DFT results

| formula | space group | system | method | ΔV/V_0 [%] |
|---|---|---|---|---|
| CuY₂O₄ | I4/mmm | pressurized to 4 GPa | PBEsol | -2.410 |
| TaLaCd₂N₄ | I4̄m2 | pressurized to 3 GPa | PBEsol | -1.938 |
| SnZrHfO₆ | P3m1 | pressurized to 2.5 GPa | PBE | -1.108 |
| SnTiPb₂O₆ | I4mm | pressurized to 1.5 GPa | PBE | -2.954 |